Computed values

According to DFT-r2SCAN, Pt$_{4}$ZnSi$_{3}$ [No. 6] has a magnetic moment of 0.0 μ_B/atom.
According to r2SCAN+rVV10, CsAg$_{3}$Hg$_{2}$SnAs$_{4}$Se$_{12}$ [No. 1] has a decomposition energy ΔE$_{d}$ (compound minus competing phases) of 12 meV per atom.
According to DFT-r2SCAN, La$_{2}$Pd$_{5}$GaO$_{2}$ [No. 139] has a compression modulus of 99 GPa.
At the DFT-HSE06 level, Pt$_{3}$HfS$_{8}$ [No. 164] shows a calculated lowest direct bandgap of 1.76 eV and a calculated band gap with SOC of 1.61 eV.
At the r2SCANh level, CsZrTiNbO$_{7}$ [No. 2] shows a calculated energy gap of 4.7 eV.
At the Eliashberg theory (on r2SCAN's linear response, with PBEsol's spin-orbit correction) level, NaSnTe$_{2}$ [No. 166] (spin-orbit: if heavy) shows an isotropic Eliashberg T$_{c}$ of 1.6 K, an anisotropic Eliashberg T$_{c}$ (r2SCAN, with any spin-orbit correction) of 1.9 K, an electron-phonon coupling parameter λ$_{el}$-ph of 0.63, an α²F-weighted log-average phonon energy from r2SCAN, including any correction for SOC of 7.5 meV, a Sommerfeld coefficient γ (r2SCAN, SOC-corrected where applicable) of 6.96 mJ/(mol K²) and a clean-limit λ$_{L}$ (r2SCAN, SOC-corrected where applicable) of 83 nm.
According to HSE06 with independent particles, at long wavelengths, YCr(BO3)2 [R-3] has a HSE06 independent-particle birefringence in the long-wavelength limit of 0.072 and a static refractive index (HSE06, independent-particle approximation) of 1.82.
According to r2SCAN+U, at 300 K with vibrations, Y$_{4}$Cr$_{2}$TaSbO$_{14}$ [No. 12] has a finite-temperature volume V at 300 K (r²SCAN+U, vibrations included) of 12.19 Å³/atom.